Relaxed structures from a DFT study of interstitial O near the interface of amorphous SiO2 on monolayer MoS2

They can include metastable forms and reference structures, such as a clean host or a free molecule. Learned potentials proposed many of the starting structures, and made any amorphous part.

A periodic cell (H8Mo16O87S32Si41), relaxed in HSE06+D3(BJ):
184
Lattice="12.6898 0 0 0 10.9897 0 0 0 22.2049" pbc="T T T"
S 0.629 0.172 1.549
S 3.802 0.178 1.547
S 6.965 0.175 1.541
S 10.139 0.17 1.536
S 2.216 2.911 1.541
S 8.556 2.915 1.544
S 11.731 2.9 1.53
S 3.815 5.666 1.543
S 6.968 5.654 1.543
S 10.134 5.67 1.549
S 5.39 8.413 1.545
S 8.558 8.418 1.537
S 11.711 8.429 1.532
S 5.388 2.921 1.551
S 0.634 5.673 1.562
S 2.245 8.43 1.57
Mo 0.629 2.005 3.08
Mo 3.799 2.005 3.084
Mo 6.974 2.001 3.084
Mo 10.146 1.998 3.078
Mo 2.24 4.738 3.082
Mo 8.553 4.747 3.081
Mo 11.708 4.736 3.063
Mo 5.391 4.752 3.09
Mo 0.621 7.539 3.067
Mo 3.808 7.491 3.087
Mo 6.983 7.488 3.07
Mo 10.142 7.505 3.08
Mo 8.55 10.242 3.073
Mo 11.723 10.247 3.079
Mo 2.222 10.259 3.091
Mo 5.386 10.251 3.084
S 0.614 5.685 4.52
S 0.623 0.177 4.621
S 3.803 0.185 4.623
S 6.972 0.17 4.621
S 10.126 0.163 4.602
S 2.213 2.917 4.627
S 5.39 2.916 4.626
S 8.562 2.914 4.622
S 11.731 2.924 4.6
S 3.805 5.663 4.63
S 6.979 5.666 4.624
S 10.139 5.663 4.611
S 2.215 8.421 4.622
S 5.403 8.401 4.596
S 8.554 8.412 4.613
S 11.725 8.423 4.62
O 0.591 5.731 5.995
H 4.775 8.879 6.801
O 11.243 1.302 7.082
H 11.937 6.462 7.132
O 4.639 9.697 7.283
H 10.892 0.49 7.45
O 11.033 3.873 7.682
O 11.184 6.54 7.743
H 10.285 8.233 7.69
O 9.724 9.026 7.702
O 0.714 2.649 7.915
Si 11.774 2.488 8.037
O 7.227 9.769 7.983
Si 5.698 10.059 8.443
Si 10.929 5.195 8.621
Si 8.464 9.008 8.712
O 5.417 0.613 8.812
O 3.174 2.043 8.875
O 8.072 7.506 9.146
Si 1.618 2.243 9.207
O 9.434 5.279 9.221
O 5.543 3.111 9.454
O 6.729 5.327 9.499
Si 4.632 1.797 9.556
O 11.463 2.134 9.602
O 0.99 0.823 9.75
O 5.492 9.138 9.747
O 12.063 5.032 9.76
Si 8.135 6.051 9.806
O 8.789 9.804 10.074
Si 5.62 4.477 10.303
O 4.171 5.167 10.268
Si 12.213 0.971 10.446
O 1.379 3.37 10.363
O 1.722 5.959 10.431
O 11.251 10.663 10.419
Si 0.652 4.78 10.699
O 3.648 7.641 10.806
Si 4.567 8.912 11.032
Si 9.743 10.641 11.031
O 9.18 1.178 11.13
O 4.461 1.563 11.148
Si 3.185 6.143 11.071
O 3.562 10.154 11.254
O 8.217 5.997 11.422
O 5.933 4.309 11.889
O 12.508 1.375 11.984
O 10.653 5.919 12
Si 3.814 0.484 12.153
O 9.252 3.597 12.198
O 0.258 4.91 12.283
O 5.555 8.755 12.308
O 7.073 2.105 12.43
Si 8.693 2.089 12.378
Si 9.249 5.218 12.377
O 0.846 9.994 12.526
O 9.745 10.012 12.527
O 2.423 1.084 12.695
O 3.157 5.855 12.673
O 12.623 7.536 12.751
Si 0.901 0.59 12.889
Si 11.979 6.063 12.902
Si 6.149 3.257 13.088
O 4.825 0.039 13.337
Si 0.782 8.692 13.475
Si 5.841 9.779 13.533
O 7.355 10.302 13.556
O 9.156 1.268 13.715
O 2.286 8.125 13.722
O 4.764 2.738 13.753
Si 8.915 10.642 13.781
O 8.981 5.527 13.928
Si 2.842 6.637 14.052
O 6.976 3.87 14.347
O 0.468 0.804 14.418
O 11.511 5.932 14.449
O 1.685 5.915 14.95
O 4.219 6.732 14.905
O 5.572 9.014 14.912
O 0.146 9.206 14.887
Si 10.013 5.985 15.076
O 9.438 10.021 15.156
Si 4.187 2.804 15.271
O 2.918 3.763 15.287
O 9.434 7.419 15.53
Si 0.379 10.661 15.568
O 3.737 1.353 15.801
Si 4.888 7.877 15.823
Si 6.882 3.644 15.948
Si 1.9 4.74 16.046
O 5.315 3.41 16.265
O 10.048 4.955 16.316
Si 9.305 8.85 16.254
O 7.692 2.307 16.409
O 1.781 10.647 16.355
O 11.912 0.129 16.55
O 0.614 3.858 16.527
O 3.734 8.586 16.708
O 7.505 4.869 16.808
O 6.011 7.319 16.859
Si 2.791 0.755 16.962
O 7.901 9.073 17.047
O 10.551 8.892 17.26
O 2.529 5.375 17.404
Si 8.978 4.842 17.523
O 9.737 1.061 17.561
O 1.97 1.927 17.7
Si 8.481 2.021 17.805
Si 11.276 0.758 17.88
Si 0.725 2.949 17.891
Si 6.741 8.329 17.921
O 3.707 10.949 18.022
Si 3.916 9.347 18.125
O 12.084 2.115 18.25
O 9.081 3.446 18.322
O 9.302 6.054 18.512
O 5.492 9.188 18.542
H 6.578 1.278 18.745
O 0.028 8.43 18.67
Si 11.209 9.024 18.721
O 7.519 1.34 18.905
Si 2.185 5.184 18.984
O 1.098 3.969 19.093
O 2.772 8.752 19.1
O 11.332 10.618 19.053
O 7.506 7.738 19.21
O 1.529 6.511 19.613
Si 8.956 7.156 19.641
Si 1.345 8.116 19.57
O 3.57 4.823 19.732
O 10.189 8.229 19.712
H 3.644 4.984 20.672
O 0.955 8.717 21.013
O 8.727 6.501 21.09
H 9.485 6.188 21.589
H 1.616 8.703 21.711

A periodic cell (H8Mo16O87S32Si41, charge -1, net moment 1 μB), relaxed in HSE06+D3(BJ):
184
Lattice="12.6898 0 0 0 10.9897 0 0 0 22.2049" pbc="T T T"
S 0.565 0.208 1.537
S 3.736 0.215 1.538
S 6.903 0.192 1.531
S 10.074 0.181 1.524
S 8.476 2.933 1.527
S 2.145 2.951 1.535
S 5.313 2.955 1.541
S 11.659 2.96 1.546
S 0.614 5.727 1.506
S 3.751 5.701 1.531
S 6.893 5.687 1.521
S 5.329 8.446 1.534
S 8.502 8.435 1.528
S 11.652 8.442 1.527
S 10.092 5.667 1.569
S 2.184 8.467 1.562
Mo 0.565 2.037 3.069
Mo 3.73 2.042 3.075
Mo 6.898 2.022 3.069
Mo 10.041 2.005 3.058
Mo 2.172 4.791 3.073
Mo 5.324 4.792 3.077
Mo 8.44 4.751 3.067
Mo 11.758 4.828 3.082
Mo 3.748 7.526 3.073
Mo 6.92 7.512 3.057
Mo 10.082 7.526 3.072
Mo 0.575 7.554 3.058
Mo 2.159 10.294 3.081
Mo 5.32 10.282 3.071
Mo 8.488 10.257 3.068
Mo 11.667 10.268 3.064
S 0.558 0.21 4.609
S 3.74 0.218 4.612
S 6.905 0.193 4.608
S 10.072 0.181 4.588
S 5.319 2.95 4.611
S 8.482 2.93 4.604
S 2.145 2.952 4.614
S 11.65 2.952 4.583
S 0.589 5.741 4.57
S 3.746 5.703 4.62
S 6.904 5.698 4.62
S 10.07 5.67 4.59
S 5.342 8.434 4.579
S 8.493 8.425 4.6
S 11.667 8.444 4.605
S 2.16 8.457 4.61
O 0.613 5.832 6.051
H 10.925 1.119 6.46
H 4.856 8.912 6.686
H 11.958 6.454 7.097
O 11.142 1.209 7.39
O 4.603 9.551 7.359
H 10.243 8.08 7.628
O 9.645 8.846 7.598
O 11.017 3.888 7.731
O 11.214 6.549 7.724
O 0.697 2.651 7.926
O 7.217 9.743 7.951
Si 11.755 2.504 8.095
Si 5.698 10.036 8.429
Si 10.944 5.234 8.629
O 5.392 0.605 8.722
Si 8.459 8.972 8.663
O 3.186 2.079 8.862
Si 1.629 2.272 9.203
O 9.456 5.348 9.25
O 7.998 7.527 9.231
Si 4.639 1.769 9.52
O 5.586 3.063 9.477
O 6.744 5.296 9.532
O 11.522 2.218 9.694
O 1.031 0.859 9.792
O 12.086 5.095 9.769
Si 8.129 6.061 9.841
O 5.558 9.237 9.823
O 8.867 9.82 9.974
O 1.413 3.417 10.35
Si 5.64 4.429 10.32
O 4.171 5.078 10.293
Si 12.25 1.009 10.479
O 1.754 5.997 10.453
O 11.303 10.695 10.452
Si 0.676 4.817 10.692
O 3.783 7.576 10.766
Si 9.772 10.643 10.978
O 9.181 1.169 11.108
O 4.471 1.474 11.104
Si 3.231 6.117 11.072
Si 4.619 8.888 11.059
O 3.546 10.065 11.327
O 8.216 5.979 11.46
O 5.955 4.275 11.911
O 12.549 1.391 12.029
O 10.66 5.905 12.023
Si 3.832 0.436 12.149
O 9.265 3.577 12.207
O 0.286 4.926 12.283
Si 8.715 2.063 12.371
Si 9.26 5.197 12.395
O 5.586 8.716 12.353
O 7.096 2.073 12.454
O 9.734 9.982 12.468
O 0.859 9.991 12.55
O 2.462 1.066 12.71
O 3.196 5.856 12.681
O 12.619 7.538 12.777
Si 0.938 0.586 12.913
Si 11.992 6.056 12.913
Si 6.175 3.226 13.108
O 4.865 0.029 13.332
Si 0.795 8.686 13.491
Si 5.87 9.767 13.552
O 7.383 10.282 13.581
O 9.202 1.233 13.695
O 2.298 8.112 13.731
Si 8.953 10.608 13.749
O 4.786 2.709 13.767
O 9.002 5.492 13.952
Si 2.869 6.63 14.059
O 6.998 3.839 14.37
O 0.531 0.796 14.451
O 11.535 5.906 14.463
O 4.246 6.735 14.913
O 5.586 9.028 14.945
O 0.171 9.197 14.909
O 1.72 5.901 14.962
Si 10.039 5.953 15.093
O 9.501 9.976 15.114
Si 4.208 2.774 15.283
O 2.952 3.751 15.3
O 9.461 7.386 15.55
Si 0.405 10.651 15.592
O 3.736 1.328 15.809
Si 4.913 7.873 15.838
Si 6.907 3.606 15.97
Si 1.933 4.727 16.06
Si 9.348 8.835 16.241
O 5.34 3.365 16.282
O 10.072 4.923 16.334
O 7.729 2.274 16.424
O 1.789 10.624 16.411
O 11.918 0.133 16.543
O 0.644 3.845 16.533
O 3.761 8.568 16.734
O 7.527 4.834 16.828
O 6.048 7.312 16.861
Si 2.807 0.741 16.99
O 7.936 9.082 17.02
O 10.584 8.886 17.255
O 2.559 5.357 17.42
Si 9.002 4.819 17.544
O 9.746 1.031 17.58
O 1.99 1.918 17.723
Si 8.501 2.008 17.835
Si 11.292 0.746 17.887
Si 0.743 2.941 17.903
Si 6.79 8.328 17.909
O 3.738 10.941 18.039
Si 3.954 9.34 18.145
O 12.096 2.108 18.246
O 9.113 3.425 18.346
O 9.327 6.037 18.519
O 5.547 9.205 18.525
O 0.082 8.43 18.635
H 6.778 0.858 18.731
Si 11.257 9.007 18.714
O 7.508 1.43 18.963
Si 2.204 5.173 19.002
O 1.105 3.966 19.1
O 2.821 8.739 19.124
O 11.371 10.602 19.051
O 7.566 7.752 19.191
O 1.551 6.509 19.61
Si 1.378 8.114 19.575
Si 9.001 7.144 19.652
O 10.246 8.203 19.703
O 3.583 4.807 19.752
H 3.639 4.892 20.704
O 0.947 8.732 20.99
O 8.739 6.5 21.089
H 9.45 6.242 21.685
H 1.537 8.673 21.751

A periodic cell (H8Mo16O87S32Si41, charge +1, net moment 1 μB), relaxed in HSE06+D3(BJ):
184
Lattice="12.6898 0 0 0 10.9897 0 0 0 22.2049" pbc="T T T"
S 0.739 0.198 1.627
S 3.901 0.202 1.635
S 7.058 0.196 1.624
S 10.244 0.192 1.606
S 2.323 2.935 1.622
S 5.482 2.943 1.637
S 8.654 2.934 1.62
S 11.839 2.922 1.601
S 0.742 5.696 1.64
S 3.918 5.695 1.628
S 7.062 5.672 1.62
S 10.232 5.689 1.61
S 5.483 8.437 1.626
S 8.656 8.434 1.606
S 2.351 8.457 1.647
S 11.819 8.453 1.601
Mo 10.249 2.019 3.145
Mo 8.653 4.767 3.149
Mo 11.807 4.759 3.127
Mo 7.079 7.51 3.139
Mo 10.244 7.523 3.139
Mo 0.724 7.565 3.135
Mo 8.653 10.261 3.138
Mo 11.827 10.271 3.146
Mo 0.732 2.032 3.156
Mo 3.898 2.029 3.17
Mo 7.074 2.022 3.161
Mo 2.345 4.762 3.159
Mo 5.488 4.774 3.171
Mo 3.911 7.518 3.172
Mo 2.322 10.282 3.175
Mo 5.483 10.27 3.167
S 0.715 5.71 4.591
S 0.719 0.205 4.694
S 3.904 0.204 4.706
S 7.079 0.189 4.688
S 10.23 0.182 4.657
S 2.312 2.945 4.705
S 5.492 2.938 4.702
S 8.668 2.936 4.687
S 11.832 2.951 4.663
S 3.904 5.686 4.712
S 7.082 5.688 4.692
S 10.243 5.685 4.669
S 2.31 8.442 4.699
S 5.51 8.426 4.679
S 8.658 8.428 4.666
S 11.825 8.443 4.681
O 0.688 5.76 6.061
O 11.186 1.343 7.092
H 11.961 6.547 7.222
H 4.323 8.545 7.449
O 4.541 9.474 7.374
H 10.832 0.55 7.498
O 9.637 8.982 7.642
O 10.993 3.919 7.667
O 11.148 6.584 7.746
H 10.224 8.209 7.685
O 0.669 2.688 7.89
O 7.159 9.753 7.929
Si 11.733 2.536 8.04
Si 5.641 10.033 8.432
O 5.323 0.613 8.608
Si 10.889 5.233 8.624
Si 8.395 9.001 8.679
O 3.129 2.078 8.821
O 7.986 7.512 9.145
Si 1.579 2.277 9.183
O 9.387 5.314 9.197
O 5.536 3.059 9.42
Si 4.591 1.765 9.467
O 6.679 5.309 9.478
O 11.427 2.181 9.601
O 0.947 0.857 9.717
O 12.038 5.073 9.742
Si 8.074 6.053 9.799
O 5.536 9.261 9.835
O 8.759 9.824 10.01
O 4.109 5.065 10.233
O 1.345 3.403 10.337
Si 5.584 4.426 10.273
Si 12.175 1 10.43
O 1.704 5.989 10.411
O 11.212 10.694 10.375
Si 0.627 4.815 10.685
O 3.754 7.567 10.656
O 4.438 1.431 11.037
Si 3.188 6.12 11.02
Si 4.562 8.876 11.049
Si 9.704 10.649 10.99
O 9.135 1.181 11.098
O 3.477 10.045 11.289
O 8.167 5.987 11.411
O 5.901 4.278 11.857
O 12.476 1.392 11.968
O 10.607 5.903 11.989
Si 3.771 0.424 12.103
O 9.203 3.588 12.183
O 0.232 4.936 12.265
O 7.034 2.083 12.421
Si 8.652 2.076 12.361
Si 9.201 5.208 12.368
O 5.499 8.688 12.355
O 0.782 10.003 12.493
O 9.704 10.001 12.477
O 2.396 1.075 12.626
O 3.173 5.899 12.629
O 12.556 7.546 12.74
Si 0.874 0.595 12.86
Si 11.931 6.066 12.894
Si 6.111 3.238 13.068
O 4.798 0.024 13.289
Si 0.73 8.702 13.446
Si 5.804 9.765 13.534
O 7.322 10.272 13.529
O 9.125 1.244 13.686
O 4.719 2.716 13.712
O 2.24 8.14 13.673
Si 8.883 10.619 13.746
O 8.933 5.516 13.918
Si 2.815 6.662 14.009
O 6.92 3.867 14.33
O 0.478 0.814 14.397
O 11.463 5.92 14.44
O 1.648 5.918 14.875
O 4.172 6.767 14.894
O 5.528 9.053 14.942
O 0.109 9.218 14.863
Si 9.965 5.971 15.067
O 9.409 9.996 15.121
Si 4.13 2.787 15.223
O 2.868 3.757 15.221
O 9.386 7.402 15.527
Si 0.334 10.673 15.543
O 3.665 1.34 15.753
Si 4.84 7.898 15.828
Si 6.821 3.634 15.93
Si 1.849 4.74 15.97
O 5.25 3.392 16.235
Si 9.287 8.841 16.235
O 9.985 4.947 16.314
O 7.647 2.306 16.386
O 1.707 10.65 16.383
O 11.836 0.154 16.484
O 0.561 3.866 16.457
O 3.689 8.595 16.726
O 7.432 4.861 16.801
Si 2.734 0.768 16.939
O 5.967 7.337 16.865
O 7.894 9.076 17.054
O 10.55 8.879 17.226
O 2.484 5.375 17.327
O 9.667 1.064 17.535
Si 8.908 4.845 17.514
O 1.931 1.962 17.665
Si 11.215 0.776 17.826
Si 8.42 2.036 17.793
Si 0.668 2.97 17.828
Si 6.711 8.348 17.912
O 3.665 10.984 18.004
Si 3.888 9.386 18.123
O 12.028 2.133 18.188
O 9.012 3.455 18.327
O 9.226 6.06 18.506
O 5.481 9.253 18.514
H 6.8 0.764 18.694
O 0.006 8.462 18.717
Si 11.182 9.041 18.696
O 7.418 1.459 18.923
Si 2.147 5.19 18.912
O 1.037 3.996 19.028
O 11.289 10.641 19.005
O 2.76 8.802 19.128
O 7.455 7.765 19.223
H 4.132 4.269 19.346
O 1.53 6.525 19.55
Si 8.912 7.179 19.624
Si 1.344 8.125 19.574
O 3.495 4.862 19.744
O 10.145 8.253 19.679
O 8.727 6.543 21.099
O 0.997 8.654 21.066
H 9.511 6.178 21.512
H 1.736 8.717 21.674

A periodic cell (H16Mo32O173S64Si82), relaxed in HSE06+D3(BJ):
367
Lattice="12.6898 10.9897 0 -12.6898 10.9897 0 0 0 22.2049" pbc="T T T"
S -0.928 2.865 1.536
S -5.701 5.626 1.549
S -2.532 5.642 1.545
S -4.107 8.391 1.542
S -0.951 8.4 1.533
S -5.698 11.136 1.55
S -2.521 11.135 1.54
S 0.659 11.138 1.55
S 3.831 11.142 1.55
S 6.997 11.132 1.549
S 10.175 11.121 1.55
S -0.926 13.885 1.547
S 8.587 13.872 1.549
S 2.245 2.88 1.55
S 0.665 5.641 1.565
S 3.843 5.637 1.551
S -7.278 8.381 1.556
S 2.275 8.399 1.572
S 5.42 8.383 1.554
S 8.597 8.387 1.551
S -12.032 11.126 1.563
S -8.865 11.132 1.559
S -7.275 13.88 1.559
S -4.101 13.878 1.551
S 2.244 13.891 1.554
S 5.418 13.884 1.555
S -5.683 16.616 1.556
S -2.505 16.625 1.56
S 0.662 16.634 1.562
S 3.828 16.623 1.563
S -0.931 19.37 1.565
S 2.253 19.372 1.599
Mo 0.658 1.973 3.091
Mo -4.11 4.718 3.082
Mo -0.955 4.707 3.062
Mo 2.269 4.71 3.09
Mo 5.417 4.722 3.095
Mo -5.68 7.46 3.078
Mo -2.521 7.476 3.079
Mo 0.649 7.509 3.068
Mo 3.836 7.459 3.094
Mo 7.015 7.464 3.081
Mo -10.445 10.225 3.108
Mo -7.277 10.22 3.093
Mo -4.109 10.215 3.079
Mo -0.937 10.219 3.079
Mo 2.249 10.23 3.092
Mo 5.413 10.223 3.089
Mo 8.581 10.21 3.085
Mo 11.758 10.213 3.098
Mo -8.863 12.963 3.093
Mo -5.686 12.963 3.092
Mo -2.515 12.963 3.084
Mo 0.659 12.967 3.086
Mo 3.83 12.969 3.088
Mo 7.003 12.961 3.089
Mo 10.176 12.956 3.085
Mo -4.094 15.704 3.091
Mo -0.926 15.714 3.091
Mo 2.244 15.712 3.103
Mo 5.415 15.709 3.099
Mo 3.835 18.447 3.104
Mo -2.517 18.456 3.096
Mo 0.652 18.457 3.108
S 0.635 5.658 4.524
S -0.931 2.899 4.605
S 2.243 2.888 4.636
S -5.682 5.635 4.628
S -2.523 5.635 4.609
S 3.835 5.633 4.639
S -7.255 8.372 4.608
S -4.104 8.383 4.616
S -0.937 8.394 4.619
S 2.241 8.392 4.624
S 5.43 8.375 4.605
S 8.583 8.382 4.626
S -12.037 11.138 4.638
S -8.858 11.144 4.634
S -5.686 11.132 4.627
S -2.53 11.124 4.606
S 0.652 11.137 4.624
S 3.829 11.148 4.625
S 6.999 11.131 4.627
S 10.156 11.122 4.613
S -7.271 13.877 4.633
S -4.094 13.873 4.63
S -0.925 13.885 4.606
S 2.243 13.875 4.631
S 5.418 13.875 4.632
S 8.591 13.876 4.625
S -5.678 16.625 4.626
S -2.516 16.621 4.629
S 0.652 16.624 4.642
S 3.832 16.619 4.643
S -0.936 19.374 4.64
S 2.246 19.375 4.643
O 0.595 5.708 5.998
H -7.838 8.896 6.754
H 4.792 8.88 6.769
O -1.458 1.308 7.093
H -0.785 6.48 7.115
O -1.519 12.372 7.098
O -8.071 9.64 7.315
O 4.585 9.649 7.305
H -0.773 17.709 7.308
H 10.769 11.538 7.449
H -1.838 11.545 7.462
O -1.712 3.896 7.679
O -1.54 6.564 7.723
H -2.434 8.26 7.682
O -2.987 9.058 7.709
O 9.67 9.107 7.719
O -1.675 14.955 7.68
H -2.468 19.301 7.698
O -1.593 17.632 7.801
O 0.667 2.691 7.916
O 0.668 13.716 7.914
Si -0.96 2.517 8.035
O -5.48 9.823 7.976
O 7.173 9.815 7.988
Si -0.961 13.552 8.038
Si -7.011 10.098 8.437
Si 5.639 10.084 8.44
Si -1.808 5.226 8.607
Si -1.812 16.251 8.646
Si -4.255 9.045 8.706
Si 8.407 9.063 8.723
O -7.331 11.649 8.746
O 5.328 11.631 8.765
O -9.562 13.083 8.874
O 3.127 13.108 8.87
O -4.672 7.546 9.129
O 8.031 7.551 9.146
Si 1.571 2.287 9.207
O -3.306 5.321 9.202
Si 1.573 13.302 9.205
O -3.31 16.308 9.231
O -6.017 5.367 9.485
Si -8.099 12.815 9.532
Si 4.583 12.819 9.538
O -7.182 14.129 9.457
O 5.524 14.115 9.453
O -6.017 16.364 9.505
O -1.275 2.173 9.604
O -1.269 13.209 9.609
O 0.942 11.884 9.745
O 0.947 0.866 9.754
O -0.679 5.07 9.754
Si -4.607 6.089 9.785
O -7.176 9.249 9.796
O 5.47 9.212 9.784
O -0.658 16.109 9.765
Si -4.612 17.088 9.811
O -3.927 9.828 10.078
O 8.731 9.847 10.093
O 4.111 5.178 10.265
Si -7.121 15.497 10.3
Si 5.58 15.488 10.291
O 4.111 16.139 10.262
Si -0.523 1.012 10.446
O 1.33 3.414 10.363
O 1.67 6.004 10.428
O -1.482 10.735 10.407
O 11.205 10.702 10.424
Si -0.524 12.034 10.444
O 1.333 14.428 10.363
O 1.689 17.015 10.438
Si 0.599 4.824 10.693
Si 0.616 15.839 10.709
O 3.689 18.636 10.739
O 3.628 7.663 10.773
Si -8.134 8.941 11.036
Si 4.523 8.943 11.041
Si -2.986 10.686 11.026
Si 9.699 10.682 11.038
Si 3.139 6.177 11.058
O -3.567 12.206 11.125
O 9.14 12.21 11.136
O -8.258 12.54 11.119
O 4.413 12.564 11.126
Si 3.169 17.167 11.055
O -9.183 10.144 11.276
O 3.498 10.167 11.272
O -4.525 6.035 11.402
O -4.524 17.033 11.427
O -6.805 15.335 11.888
O 5.898 15.336 11.879
O -0.226 1.42 11.985
O -2.091 5.963 11.99
O -0.226 12.426 11.985
O -2.088 16.942 12.008
Si -8.917 11.485 12.139
Si 3.764 11.501 12.145
O -3.488 3.64 12.201
O -3.495 14.626 12.193
O 0.205 4.957 12.278
O -7.179 8.764 12.335
O 5.493 8.774 12.331
O 0.218 15.959 12.291
Si -3.496 5.264 12.364
O -5.668 13.131 12.435
Si -4.049 13.116 12.375
O 7.028 13.131 12.431
Si 8.648 13.12 12.382
Si -3.495 16.246 12.38
O 0.784 10.044 12.516
O -2.97 10.061 12.525
O 9.706 10.055 12.535
O 0.789 21.028 12.519
O 3.117 5.909 12.664
O -0.125 7.582 12.744
O -10.303 12.105 12.673
O 2.378 12.114 12.686
O 3.143 16.911 12.661
O -0.131 18.575 12.76
Si -0.767 6.108 12.894
Si -11.827 11.623 12.881
Si 0.854 11.627 12.883
Si -0.765 17.099 12.913
Si -6.595 14.282 13.085
Si 6.104 14.285 13.08
O -7.902 11.058 13.329
O 4.781 11.068 13.33
Si 0.725 8.74 13.463
Si -6.884 9.813 13.537
Si 5.793 9.818 13.536
O -5.37 10.335 13.543
O 7.308 10.337 13.549
Si 0.729 19.73 13.472
O 2.231 8.177 13.708
O -3.578 12.299 13.711
O 9.106 12.298 13.72
O -7.982 13.758 13.741
O 4.713 13.765 13.734
O 2.236 19.166 13.708
Si -3.811 10.682 13.776
Si 8.867 10.682 13.783
O -3.774 5.584 13.911
O -3.765 16.549 13.932
Si 2.791 6.691 14.039
Si 2.803 17.683 14.04
O 6.918 14.901 14.347
O 0.452 0.851 14.416
O -1.241 5.977 14.44
O 0.428 11.84 14.414
O -5.78 14.9 14.351
O -1.237 16.962 14.459
O 1.629 5.964 14.925
O 4.162 6.791 14.904
O -7.143 9.066 14.93
O 5.53 9.069 14.928
O 0.09 9.252 14.876
O 1.636 16.951 14.917
O 4.168 17.785 14.912
O 0.098 20.245 14.885
Si -2.741 6.031 15.062
Si -2.737 17.013 15.081
O -3.297 10.063 15.156
O 9.381 10.061 15.162
Si 4.126 13.827 15.246
O 2.87 3.814 15.266
Si -8.568 13.823 15.254
O 2.864 14.795 15.254
O -3.317 7.462 15.527
O -3.322 18.447 15.528
Si 0.317 10.706 15.56
Si 0.316 21.702 15.566
Si -7.847 7.934 15.832
Si 4.834 7.93 15.826
O -9.046 12.376 15.775
O 3.661 12.378 15.769
Si -5.869 14.656 15.949
Si 6.82 14.666 15.946
Si 1.839 4.785 16.018
Si 1.843 15.772 16.011
O -2.718 4.995 16.298
Si -3.424 8.892 16.255
Si 9.265 8.888 16.257
O -7.437 14.407 16.264
O 5.25 14.424 16.256
O -2.713 15.992 16.328
O -11.001 10.698 16.404
O 1.706 10.69 16.37
O -5.034 13.331 16.396
O 7.649 13.34 16.403
O 0.553 3.898 16.491
O -0.857 11.166 16.521
O 11.814 11.178 16.504
O 0.554 14.891 16.488
O 3.685 8.639 16.714
O -8.996 8.654 16.712
O -5.262 4.906 16.812
O -5.262 15.884 16.819
O -6.732 7.369 16.877
O 5.956 7.366 16.866
Si 2.727 11.793 16.946
Si -9.969 11.798 16.964
O -4.825 9.124 17.06
O 7.868 9.116 17.069
O -2.166 19.906 17.247
O -2.172 8.923 17.253
O 2.462 5.416 17.379
O 2.474 16.4 17.369
Si -3.781 4.897 17.512
Si -3.786 15.875 17.532
O -3.028 12.081 17.562
O 9.653 12.089 17.567
O 1.926 2.001 17.701
O 1.919 12.978 17.679
Si -4.269 13.062 17.81
Si 8.419 13.08 17.815
Si 0.656 3.003 17.863
Si -5.991 8.38 17.928
Si 6.692 8.374 17.923
Si -1.479 11.791 17.86
Si 11.202 11.793 17.854
Si 0.661 13.99 17.858
O -9.033 11.019 18.018
O 3.656 11.013 18.006
Si -8.815 9.418 18.128
Si 3.871 9.414 18.124
O -0.672 2.16 18.209
O -0.67 13.153 18.21
O -3.664 3.509 18.325
O -3.673 14.481 18.334
O -3.456 6.123 18.481
O -7.224 9.28 18.528
O 5.46 9.273 18.524
O -3.481 17.086 18.525
O -0.006 8.486 18.683
Si -1.519 9.068 18.718
H -5.857 11.765 18.748
O -0.008 19.478 18.693
Si -1.521 20.057 18.716
H 6.825 11.8 18.761
O -5.282 12.507 18.938
Si 2.12 5.228 18.966
O -1.407 10.667 19.035
O 11.278 10.667 19.025
O 7.409 12.534 18.95
Si 2.134 16.216 18.957
O 1.014 4.029 19.064
O -9.952 8.82 19.103
O 2.737 8.823 19.107
O 1.037 15.009 19.057
O -5.233 7.798 19.226
O 7.439 7.782 19.225
H 3.988 4.143 19.543
H 4.058 15.206 19.504
O 1.511 6.569 19.591
Si -3.779 7.204 19.639
Si 1.317 8.17 19.579
O 1.508 17.553 19.575
Si 1.319 19.154 19.58
O -2.547 8.278 19.705
Si -3.784 18.202 19.652
O -2.561 19.275 19.697
O 3.461 4.896 19.806
O 3.476 15.906 19.798
O 0.931 8.751 21.029
O 0.945 19.729 21.035
O -3.992 6.524 21.075
O -3.874 17.586 21.134
H -4.678 17.14 21.403
H -3.235 6.223 21.584
H 1.581 8.693 21.736
H 1.59 19.65 21.744
